cubic Cu (copper) (Fm-3m), fully relaxed (111)[11-2] shear deformation by r²SCAN → d(Cu–Cu) (most elongated Cu–Cu bond, shear strain γ = 0%) 2.527 angstrom, d(Cu–Cu) (most elongated Cu–Cu bond, shear strain γ = 1.4%) 2.541 angstrom, d(Cu–Cu) (most elongated Cu–Cu bond, shear strain γ = 3.5%) 2.563 angstrom, d(Cu–Cu) (most elongated Cu–Cu bond, shear strain γ = 7%) 2.601 angstrom, d(Cu–Cu) (most elongated Cu–Cu bond, shear strain γ = 10.5%) 2.639 angstrom, d(Cu–Cu) (most elongated Cu–Cu bond, shear strain γ = 12.2%) 2.659 angstrom